V_O–2H complex near the a-SiO₂/a-InGaZnO₄ interface in model 2, 2.3 Å into the amorphous InGaZnO4 from interface 1
functional: r2SCAN meta-GGA
remark: one site in one model; includes a wider rearrangement of the stack; not checked against measurements
passivation energy gain relative to 2 free H atoms (positive = bound), for charge 0 both with and without the added atoms: 5.24 eV

otherwise clean Si(001)-2×1, loss peak (mostly the Ge-H stretch of GeH bonded to three Si; the lower in wavenumber of 2 such) in the infrared difference spectrum (after less before, reacting groups only, field normal to the surface, 20 cm-1 line width) of the step H* + H* → H2(g) (at neighbouring atoms of two dimers in one row (Ge-H and Ge-H)), 2.4 nm² cell
functional: r2SCAN+rVV10
remark: not checked against measurements; this method's intensities are noisy on Si and Ge, and weak ones by twofold or more; the product may have lower forms
infrared (IR) absorption intensity lost per simulation cell, as for one line of the same height: 20 km/mol

Ru (0001), bare, reaction [C6H17N2Si]* + RuCp2 → C5H5* + [C6H17N2Si]Ru(C5H5)* (RuCp2 = bis(cyclopentadienyl)ruthenium) at a full inhibitor layer of bis(dimethylamino)dimethylsilane (bound by SiMe2(NMe2)2 → SiC6H17N2* + ½ H2; 1.9 per nm²), 1.57 nm² cell
functional: r2SCAN+rVV10
remark: an unconfirmed saddle
Bader net atomic charge of the reacting N at the saddle point: -1.48 e

ZrN (space group No. 225), freestanding 0.78-nm-diameter nanowire oriented along the [100] direction, 18 atoms per repeat, as Zr9N9
functional: PBEsol on rescaled r2SCAN geometries
remark: this method missed its lab check on elements' work functions
work function: 2.15 eV

wurtzite GaN with Sc on 16.7% of the cation sites, (0001) film at -3% biaxial strain, one quasi-random Ga40Sc8N48 cell
functional: r2SCAN+rVV10
mean BEC of Ga perpendicular to c: 2.62 e
mean Z*33 of Ga (3 ∥ c): 2.78 e
mean BEC of Sc perpendicular to c: 3.07 e
mean Z*33 of Sc (3 ∥ c): 3.17 e
mean BEC of N perpendicular to c: -2.70 e
mean Z*33 of N (3 ∥ c): -2.84 e

gas-phase reaction [InCl2(SMe)]2 → 2 InCl2(SMe)
functional: PBE0-D3(BJ)
remark: not checked against measurements
dissociation enthalpy (T = 298 K): 176.0 kJ mol⁻¹
entropy of reaction at 298 K and 1 bar: 207 J/(mol K)

the reaction MoO(NH)(OH)* → MoO(OH)* + NH* on Mo/N-terminated β-Mo2N(001)
functional: rev-vdW-DF2
Mo-N bond length in the transition state (breaking bond): 2.73 Å
magnitude of the imaginary vibrational wavenumber at the saddle point, slab kept rigid: 92 cm-1
net Bader charge on the adsorbate in the activated complex: -1.42 e
ΔZPE‡ (forward): -0.02 eV

polar orthorhombic (Pca21) HfO₂ with Lu on 12.5% of the cation sites and Nb on 12.5% of the cation sites, stress-free, one quasi-random Hf24Lu4Nb4O64 cell
functional: DFT (PBEsol)
remark: not checked against measurements
cell length a: 5.235 Å
b-axis length: 5.023 Å
unit-cell dimension along the c axis: 5.052 Å

the reaction SiH2OC(CH3)(CHC(CH3)(O))* → acac* + SiH2* on Mo(111), acac: acetylacetonate
functional: r2SCAN+rVV10//rev-vdW-DF2
remark: not checked against measurements
reaction energy E_rxn, non-interacting separate adsorbates: -0.49 eV

amorphous multicomponent oxide with In, Ga and Zn cations in a mole ratio of 3:1:2, O atom (bonded to 2 In, 1 Ga and 1 Zn; 2.67 Å from the defect) at an O vacancy holding two H (charge +2; as one H on metal and a hydroxyl; the missing O was bonded to 4 In; nearest metals In at 2.0 Å, In at 2.2 Å, In at 2.3 Å, In at 2.5 Å and Ga at 3.5 Å)
functional: LAK on r2SCAN geometries
remark: such values missed their lab check; a learned potential made the glass; includes a lasting rearrangement of the glass; the sign means little, as η is near 1
¹⁷O quadrupole coupling constant (C_Q): -3.49 MHz

HCl-mediated Si–N bond cleavage in the Si(OH)₃-NH₂ cluster model of SiN_x in water, 3 further explicit waters, etchant at 1 mol/L, its parts already together, an alternative to the lowest path found, direct path with no adduct
functional: ωB97M-V/SMD//B3LYP-D4
remark: this method missed its lab check; ωB97M-V's Si-N barriers are far below those from measured etch rates
Gibbs energy of activation at 25 °C taken as the largest increase from the reactants or any preceding minimum: 50.1 kJ mol⁻¹

rutile GeO2 (space group P42/mnm), interstitial Cr
functional: DD-RSH-CAM
remark: a lower state may be missing; this method missed its lab check on levels
zero-phonon line for hole capture in charge state +2: 4.53 eV
Franck–Condon shift for hole capture at charge +2: 2.26 eV
mean phonon energy Eph for capture of a hole by the +2 charge state: 60 meV
lower-bound Huang-Rhys factor for capture of a hole by the defect with charge +2: 37.6
classical hole capture barrier from the configuration coordinate diagram (initial charge +2): 0.57 eV
free-to-bound emission peak (radiative hole capture, initial q = +2): 2.27 eV

wurtzite-type Al₀.₇₅Sc₀.₂₅N containing Ge at 6.25% of cation sites and charge-balancing cation vacancies at 2.08% of cation sites, stress-free, one quasi-random Al32Sc12Ge3N48 cell
functional: r2SCAN+rVV10
remark: the same calculation in HSE06 missed its lab check
calculated energy band gap (counting any defect levels): 3.1 eV

bare Ir(111), surface Ir atom (bonded to 9 Ir, and to C of the adsorbate; 0.1 Å above the adsorbate-free surface's top heavy atom; one of 2 alike) beside the adsorbed product of the step Ru(EtCp)2 → C14H17Ru* + H* (Ru(EtCp)2 dissociates at a C-H bond of an ethyl's CH3), coverage 0.98 per nm²
functional: RPBE ΔSCF on r2SCAN+rVV10 geometries
remark: its lab check passed, but had no case like this; the product may have lower forms
Ir 4f7/2 binding energy (referenced to the Fermi level, calibrated to one measured line): 60.46 eV
ΔEB(Ir 4f7/2) relative to the substrate line: -0.34 eV

a-Al₂O₃ (7.2 OH/nm²), reaction O-H* + MoCp2H2 → O-MoH2(C5H5)* + CpH (MoCp2H2 = bis(cyclopentadienyl)dihydridomolybdenum) at a full inhibitor layer of acetylacetone (enol) (bound by Hacac + OH* → C5H7O2* + H2O; 3.6 per nm²), less one molecule per cell,, 1.11 nm² cell
functional: r2SCAN+rVV10
remark: an unconfirmed saddle; one patch of a glass that a learned potential made; the slab has a lower form
Bader net atomic charge of the reacting O at the saddle point: -1.31 e
Bader net atomic charge of the reacting H at the saddle point: 0.35 e
Bader net atomic charge of the reacting Mo at the saddle point: 1.62 e
Bader net atomic charge of the reacting C at the saddle point: -0.16 e

monoclinic ZrO2 (space group P21/c), C on O's site next to a vacancy of O, charge -1, spin 1/2, on the O site with 4 Zr at a mean 2.21 Å and the O site with 3 Zr at a mean 2.09 Å, about C1 symmetry, nucleus: Zr with 6 O at 2.04 to 2.28 Å, with the most spin
functional: DD-PBE0 on HSE06 geometries
remark: hardly checked against measurements for such a metal; the orbital term is left out, and may be large; the isotropic part lacks core polarization
anisotropic component (A∥ − A_iso)/2 of the ⁹¹Zr hyperfine tensor: -15.3 MHz